First-principles data

ordered Sn0.5Ge0.5 (space group R-3m, no. 166), +2.25% strain applied along the [11-20] axis by DFT (PBE) => cell volume per atom 30.3 Å³/atom